* amorphous ZrF4, reaction ZrCl* + 3 F* → Zr vacancy + ZrF3Cl(g) at a top Zr atom (originally bonded to 6 F), 1.39 nm² cell: HSE06-D3(BJ)//r2SCAN+rVV10 (remark: not checked against measurements; one site of one small amorphous model) desorption energy of the etch product 2.70 eV
* metathesis reaction NbI5 + Al(CH3)3 → Nb(CH3)I4 + Al(CH3)2I in the gas phase: ωB97X-D3(BJ) Nb-I distance (reacting bond in the first reactant) 2.60 Å, Nb-I Mayer bond order (reacting bond in the first reactant) 1.27, Hirshfeld charge on the Nb in the first reactant 0.46 e, Al-C distance (reacting bond in the second reactant) 1.96 Å, Al-C Mayer bond order (reacting bond in the second reactant) 1.05, Hirshfeld charge on the Al in the second reactant 0.59 e
* reaction Rh(hfac)* → Rh(CF3C(O)CC(CF3)O)* + H* on Rh(111), hfac: hexafluoroacetylacetonate: r2SCAN+rVV10//rev-vdW-DF2 (remark: this method puts whole depositions too far uphill; the slab's lower magnetic state isn't used) reaction energy (each species adsorbed separately) -0.19 eV
* Ag + Tl system (two neutral atoms in free space), lowest state found, E(AB) − E(A) − E(B): scalar-relativistic LDA (remark: not checked against measurements; lacks spin-orbit coupling, which matters here) interaction energy (2 Å apart) 1.310 eV, interaction energy (2.2 Å apart) -1.295 eV, interaction energy (2.4 Å apart) -2.278 eV
* SiOCH, modeled as methylated amorphous SiO2 with 2.8 Si-CH3 and 1.4 OH per nm², MoCl5 adsorbed, 1.45 nm² supercell: optB88-vdW//r2SCAN+rVV10 (remark: not checked against measurements; one patch of a glass that a learned potential made; the slab may have a lower form) molecular adsorption energy (negative if bound) -0.86 eV
* amorphous indium gallium zinc oxide with an atomic ratio of In:Ga:Zn = 1:3:6, In atom (neighbours O at 2.05, 2.09, 2.13, 2.19 and 2.25 Å; nearest metal Ga at 3.07 Å), quenched structure 2, no defects: LAK ΔSCF on r2SCAN geometries (remark: not checked against measurements; a learned potential made the glass) core-level In 3d binding-energy shift (relative to its element's mean in the defect-free film) 0.25 eV
* O-on-As defect near the interface of Al2O3 on an As-terminated In0.5Ga0.5As(001) substrate, 4.4 Å deep in In0.5Ga0.5As, interface 1, top As-terminated In0.5Ga0.5As(001)/Al2O3 interface: r2SCAN meta-GGA (remark: one site in one model; shallow levels aren't counted) stable charge across the gap of In0.5Ga0.5As 1 e
* conversion of surface-bound cyclo[C(CHC)CH(O)CHCCHCH] to cyclo[C(CHC)CH(O)CHCCCH] by O adatoms, with OH* as co-product, on Ru(10-11): optB88-vdW//rev-vdW-DF2 (remark: the same calculation in rev-vdW-DF2 missed its lab check) activation barrier from the separately adsorbed reactants 1.97 eV
* MoOF4 + CH3OH → Mo(CH3O)(OH)F4 (addition, gas phase): ωB97X-D3(BJ) (ωB97X-V for some structures) activation entropy at 298 K and 1 bar (from separated reactants, singlet path) -159.8 J/(mol K), zero-point contribution to the activation enthalpy (from separated reactants, singlet path) -5.3 kJ/mol
* surface reaction AlH3Cl_ads → AlH3_ads + Cl_ads on single-crystal Ir(111): optB88-vdW//rev-vdW-DF2 (remark: this method puts whole depositions too far uphill; a bond is so stretched that an adsorbate may be little more than its pieces) reaction energy (each species adsorbed separately) 1.04 eV
* dissociative electron capture by gaseous TiF4(AsH3) to form the TiF4⁻ anion and neutral AsH3: r2SCAN-D4//ωB97X-D3(BJ) (remark: not checked against measurements) thermochemical threshold energy at 0 K -1.02 eV
* (-101) twin boundary in the monoclinic phase of ZrO2: DFT (PBEsol) (remark: not checked against measurements) work of separation 2.13 J/m²